DFT results

crystal & space group & functional & volume per atom [Å³ per atom] \\
\hline
Al1 As1 In3 Sb3 & Pmm2 & HSE06 & 31.7 \\
As1 Br1 Zn2 & I$\bar{4}$2d & r2SCAN & 24.9 \\